LDA run on perovskite CaTiO3 with 1 Sr for Ca and 1 Zr for Ti in 8 formula units, one quasi-random cell, stress-free, space group P1, pseudocubic axes a ≤ b ≤ c (remark: the same calculation in r2SCAN+rVV10 missed its lab check; the perovskite cell's tilts and polarity may come from its cation order; the cell is polar, so this may be a frozen ferroelectric's response) finished: wavenumber of the soft transverse optical phonon polarised along a = 56 cm⁻¹, b-axis soft-mode frequency = 66 cm⁻¹, soft-mode frequency (E ∥ c) = 111 cm⁻¹, proportion of the ionic dielectric response along a arising from the soft phonon = 0.38, fractional soft-mode contribution to ε_ion along b = 0.52, fraction of the c-axis ionic permittivity due to the soft mode = 0.13
GGA-PBEsol run on Hf-doped Sr4Ti3O10 (Ruddlesden-Popper phase, 2 Ti replaced per 2 formula units), lowest arrangement found, stress-free, space group P21/c, the ideal Ruddlesden-Popper cell's axes a ≤ b (remark: the same calculation in r2SCAN+rVV10 missed its lab check; the Ruddlesden-Popper cell can't hold tilts that may lower it) finished: wavenumber of the soft transverse optical phonon polarised along a = 113 cm⁻¹, b-axis soft-mode frequency = 113 cm⁻¹, soft-mode frequency (E ∥ c) = 212 cm⁻¹, proportion of the ionic dielectric response along a arising from the soft phonon = 0.15, fractional soft-mode contribution to ε_ion along b = 0.15, fraction of the c-axis ionic permittivity due to the soft mode = 0.28
r²SCAN+rVV10 run on perovskite CaTiO3:(Bi,K) with 1 Bi and 1 K on the Ca sublattice, 8 formula units, lowest arrangement found, stress-free, space group Pmm2, pseudocubic axes a ≤ b ≤ c (remark: this method missed its lab check; the perovskite cell's tilts and polarity may come from its cation order; functionals give different space groups; the cell is polar, so this may be a frozen ferroelectric's response) finished: wavenumber of the soft transverse optical phonon polarised along a = 41 cm⁻¹, b-axis soft-mode frequency = 35 cm⁻¹, soft-mode frequency (E ∥ c) = 157 cm⁻¹, proportion of the ionic dielectric response along a arising from the soft phonon = 0.41, fractional soft-mode contribution to ε_ion along b = 0.90, fraction of the c-axis ionic permittivity due to the soft mode = 0.16
GGA-PBEsol run on perovskite SrHfO3 with 1 Zn for Hf and 2 Nb for Hf in 8 formula units, lowest arrangement found, stress-free, space group P-1, pseudocubic axes a ≤ b ≤ c (remark: the same calculation in r2SCAN+rVV10 missed its lab check) finished: wavenumber of the soft transverse optical phonon polarised along a = 86 cm⁻¹, b-axis soft-mode frequency = 129 cm⁻¹, soft-mode frequency (E ∥ c) = 157 cm⁻¹, proportion of the ionic dielectric response along a arising from the soft phonon = 0.10, fractional soft-mode contribution to ε_ion along b = 0.11, fraction of the c-axis ionic permittivity due to the soft mode = 0.19
LDA run on PbTiO3 in its perovskite form, (110) film at 0% biaxial strain, space group P1, pseudocubic axes a ≤ b (remark: the same calculation in r2SCAN+rVV10 missed its lab check; the cell is polar, so this may be a frozen ferroelectric's response; r2SCAN+rVV10 missed a lab check of how strain shifts anatase's soft mode) finished: wavenumber of the soft transverse optical phonon polarised along a = 70 cm⁻¹, b-axis soft-mode frequency = 48 cm⁻¹, soft-mode frequency (E ∥ c) = 48 cm⁻¹, proportion of the ionic dielectric response along a arising from the soft phonon = 0.78, fractional soft-mode contribution to ε_ion along b = 0.53, fraction of the c-axis ionic permittivity due to the soft mode = 0.92
LDA run on rutile TiO2 with 1 In for Ti and 1 F for O in 16 formula units, lowest arrangement found, stress-free, space group Cm, the ideal rutile cell's axes a ≤ b (remark: the same calculation in r2SCAN+rVV10 missed its lab check; functionals disagree on how polar it is; the cell is polar, so this may be a frozen ferroelectric's response; undoped rutile TiO2 comes out much too soft) finished: wavenumber of the soft transverse optical phonon polarised along a = 45 cm⁻¹, b-axis soft-mode frequency = 45 cm⁻¹, soft-mode frequency (E ∥ c) = 57 cm⁻¹, proportion of the ionic dielectric response along a arising from the soft phonon = 0.48, fractional soft-mode contribution to ε_ion along b = 0.48, fraction of the c-axis ionic permittivity due to the soft mode = 0.55
LDA run on BaTiO3-based perovskite alloy with 1 Ca on the Ba sublattice and 1 Zr on the Ti sublattice per 8 formula units, one quasi-random cell, stress-free, space group R3m, pseudocubic axes a ≤ b ≤ c (remark: the same calculation in r2SCAN+rVV10 missed its lab check; the cell is polar, so this may be a frozen ferroelectric's response) finished: wavenumber of the soft transverse optical phonon polarised along a = 54 cm⁻¹, b-axis soft-mode frequency = 54 cm⁻¹, soft-mode frequency (E ∥ c) = 54 cm⁻¹, proportion of the ionic dielectric response along a arising from the soft phonon = 0.39, fractional soft-mode contribution to ε_ion along b = 0.39, fraction of the c-axis ionic permittivity due to the soft mode = 0.39